DFT results

Pd2SeI2 [I41/amd], (211) surface; r²SCAN+rVV10 (remark: may be polar); E_surf: 0.46 J/m²
WVHf(110) surface [Imma]; DFT-r2SCAN; E_surf: 2.80 J/m²
Zn4Se3S [R3m], (11-23) surface; DFT-r2SCAN; E_surf: 0.59 J/m²
RuSi4P4(1-10) surface [P1]; r²SCAN+rVV10 (remark: may be polar); E_surf: 1.66 J/m²
Sc2Co2O3S2(011) surface [Imm2]; DFT-r2SCAN (remark: perhaps lowered by a distortion); E_surf: 0.75 J/m²
Ni2GdB2(116) surface [I4/mmm]; DFT-r2SCAN; E_surf: 1.81 J/m²
Ti2Fe2O7(110) surface [C2/m]; r²SCAN+U; E_surf: 0.95 J/m²
SnI2Br2(31-2) surface [C2/c]; r²SCAN+rVV10; E_surf: 0.12 J/m²
AlLaCaO4(101) surface [I4mm]; DFT-r2SCAN; E_surf: 1.47 J/m²
Pt2FeTi(221) surface [P4/mmm]; DFT-r2SCAN; E_surf: 2.31 J/m²
Fe2Ge [P-3m1], (0001) surface; DFT-r2SCAN; E_surf: 1.00 J/m²
CrB-type tantalum monoboride(130) surface; DFT-r2SCAN; E_surf: 3.68 J/m²
Ca2NI(0001) surface [P63/mmc]; DFT-r2SCAN (remark: may be polar); E_surf: 1.14 J/m²
magnesium metastannate(210) surface [Pm-3m]; DFT-r2SCAN; E_surf: 0.30 J/m²
InScTe3(11-20) surface [R3m]; r²SCAN+rVV10; E_surf: 0.59 J/m²
RbCr3S5 [C2/m], (20-1) surface; DFT-r2SCAN (remark: may be polar); E_surf: 0.49 J/m²